At the DD-r²SCANH with spin-orbit coupling level, Y2P4O13 (C2221) shows a difference between the lowest direct and fundamental band gaps (E$_{dir}$ − E$_{g}$) in DD-r2SCANH of 0.00 eV.

According to DD-r²SCANH with spin-orbit coupling, ordered Mg$_{0.25}$Cd$_{0.5}$Zn$_{0.25}$S (I-42m) has a difference between the lowest direct and fundamental band gaps (E$_{dir}$ − E$_{g}$) in DD-r2SCANH of 0.00 eV.

At the DD-r²SCANH with spin-orbit coupling level, Cs$_{2}$CdFeC$_{6}$N$_{6}$ (Fm-3m) shows a difference between the lowest direct and fundamental band gaps (E$_{dir}$ − E$_{g}$) in DD-r2SCANH of 0.21 eV.

At the DD-r²SCANH with spin-orbit coupling level, La$_{2}$GeS$_{5}$ (P2$_{1}$/c) shows a difference between the lowest direct and fundamental band gaps (E$_{dir}$ − E$_{g}$) in DD-r2SCANH of 0.17 eV.

At the DD-r²SCANH with spin-orbit coupling level, the barium tin sulfide Ba$_{2}$SnS$_{4}$ (P2$_{1}$/c) shows a difference between the lowest direct and fundamental band gaps (E$_{dir}$ − E$_{g}$) in DD-r2SCANH of 0.00 eV.

At the DD-r²SCANH with spin-orbit coupling level, Ag2Ga2Te3S (C2) shows a difference between the lowest direct and fundamental band gaps (E$_{dir}$ − E$_{g}$) in DD-r2SCANH of 0.00 eV.

According to DD-r²SCANH with spin-orbit coupling, Pt$_{2}$Bi$_{2}$O$_{7}$ pyrochlore has a difference between the lowest direct and fundamental band gaps (E$_{dir}$ − E$_{g}$) in DD-r2SCANH of 0.11 eV.

At the DD-r²SCANH with spin-orbit coupling level, ordered Mg$_{0.25}$Cd$_{0.25}$Zn$_{0.5}$Te (I-42m) shows a difference between the lowest direct and fundamental band gaps (E$_{dir}$ − E$_{g}$) in DD-r2SCANH of 0.00 eV.

According to DD-r²SCANH with spin-orbit coupling, Ge$_{2}$SiSe$_{6}$ (Ibam) has a difference between the lowest direct and fundamental band gaps (E$_{dir}$ − E$_{g}$) in DD-r2SCANH of 0.20 eV.

At the DD-r²SCANH level, ScAlCO (R-3m) shows a difference between the lowest direct and fundamental band gaps (E$_{dir}$ − E$_{g}$) in DD-r2SCANH of 1.06 eV.

At the DD-r²SCANH with spin-orbit coupling level, ordered MgTe$_{0.5}$Se$_{0.5}$ (R3m) shows a difference between the lowest direct and fundamental band gaps (E$_{dir}$ − E$_{g}$) in DD-r2SCANH of 0.00 eV.

At the DD-r²SCANH with spin-orbit coupling level, Ba$_{3}$As$_{2}$O$_{8}$ (R-3m) shows a difference between the lowest direct and fundamental band gaps (E$_{dir}$ − E$_{g}$) in DD-r2SCANH of 0.21 eV.

At the DD-r²SCANH with spin-orbit coupling level, the magnesium zinc oxide Mg$_{2}$ZnO$_{3}$ (P-3m1) shows a difference between the lowest direct and fundamental band gaps (E$_{dir}$ − E$_{g}$) in DD-r2SCANH of 0.12 eV.

At the DD-r²SCANH level, Ca$_{3}$Si$_{8}$P$_{14}$ (P2$_{1}$/c) shows a difference between the lowest direct and fundamental band gaps (E$_{dir}$ − E$_{g}$) in DD-r2SCANH of 0.42 eV.

At the DD-r²SCANH with spin-orbit coupling level, TlBSe3 (Cc) shows a difference between the lowest direct and fundamental band gaps (E$_{dir}$ − E$_{g}$) in DD-r2SCANH of 0.53 eV.

At the DD-r²SCANH with spin-orbit coupling level, Al2Sn2O7 (C2/c) shows a difference between the lowest direct and fundamental band gaps (E$_{dir}$ − E$_{g}$) in DD-r2SCANH of 0.00 eV.

At the DD-r²SCANH with spin-orbit coupling level, ZrP2O7 (Pnnm) shows a difference between the lowest direct and fundamental band gaps (E$_{dir}$ − E$_{g}$) in DD-r2SCANH of 0.00 eV.

At the DD-r²SCANH with spin-orbit coupling level, GaMg$_{2}$PN$_{4}$ (Pmn2$_{1}$) shows a difference between the lowest direct and fundamental band gaps (E$_{dir}$ − E$_{g}$) in DD-r2SCANH of 0.00 eV.

At the DD-r²SCANH level, the terbium gallium oxide Tb$_{3}$GaO$_{6}$ (Cmc2$_{1}$) (remark: 4f levels left out) shows a difference between the lowest direct and fundamental band gaps (E$_{dir}$ − E$_{g}$) in DD-r2SCANH of 0.14 eV.

At the DD-r²SCANH with spin-orbit coupling level, In(IO$_{3}$)$_{2}$(OH)·H$_{2}$O (P-1) shows a difference between the lowest direct and fundamental band gaps (E$_{dir}$ − E$_{g}$) in DD-r2SCANH of 0.21 eV.

According to DD-r²SCANH with spin-orbit coupling, ordered Cd$_{0.8}$Zn$_{0.2}$S (R3m) has a difference between the lowest direct and fundamental band gaps (E$_{dir}$ − E$_{g}$) in DD-r2SCANH of 0.00 eV.

According to DD-r²SCANH with spin-orbit coupling, ordered CdTe$_{0.5}$Se$_{0.5}$ (P-4m2) has a difference between the lowest direct and fundamental band gaps (E$_{dir}$ − E$_{g}$) in DD-r2SCANH of 0.00 eV.

According to DD-r²SCANH with spin-orbit coupling, Cu2ZnSiTe2S2 (C2) has a difference between the lowest direct and fundamental band gaps (E$_{dir}$ − E$_{g}$) in DD-r2SCANH of 0.01 eV.

According to DD-r²SCANH with spin-orbit coupling, HgAg$_{2}$GeS$_{4}$ (Pc) has a difference between the lowest direct and fundamental band gaps (E$_{dir}$ − E$_{g}$) in DD-r2SCANH of 0.00 eV.